## Langmuir–Hinshelwood step Zn(C2H5)2F* + MoF4* → Mo(C2H5)F4* + Zn(C2H5)F* on Mo(110)
RPBE//rev-vdW-DF2 results
remark: a bond is so stretched that an adsorbate may be little more than its pieces; the barrier may be far too high, as the path may not begin at the reactant's lowest pose; only an estimate, as no saddle converged
activation barrier with respect to the separately adsorbed reactants: 1.49 eV

## the reaction Ru(Me-amd)2* + O* → Ru(CH3NC(CH3)NCH2)(Me-amd)* + OH* on Ru(0001), Me-amd: N,N'-dimethylacetamidinate
RPBE//rev-vdW-DF2 results
activation barrier with respect to the separately adsorbed reactants: 1.59 eV

## elementary step cyclo[C(CHCH3)CHCHCHCH]* + O* -> cyclo[C(CHCH2)CHCHCHCH]* + OH* on the Ir(111) surface
r2SCAN+rVV10//rev-vdW-DF2 results
remark: the same calculation in rev-vdW-DF2 missed its lab check; a lower path, on which other bonds change too, may exist
activation barrier with respect to the separately adsorbed reactants: 1.71 eV

## *CH2CH + *O → *CH2C + *OH on Rh(111)
r2SCAN+rVV10//rev-vdW-DF2 results
remark: the same calculation in rev-vdW-DF2 missed its lab check; the slab's lower magnetic state isn't used
activation barrier with respect to the separately adsorbed reactants: 1.20 eV